Calculated properties

K2NaCrO4 (#82)
functional: r2SCAN+U
splitting between the top valence band and the next same-spin band: 2.32 eV